Calculated properties

- Cl substituting for Si at the coincidence interface of B20 CoSi(001) with N-terminated TiN(111), one solute atom per 1.15 nm², matched at 6:15 surface cells, rotated by 0°, TiN strained by 1.5% and -2.4%: r²SCAN (remark: not checked against measurements; an idealized interface, with no sites tried inside the TiN; the host has moments that may be an artifact; the interface was relaxed in a higher electronic state) free surface segregation energy, bulk CoSi substitutional site → CoSi fracture surface (negative when surface-bound) -5.32 eV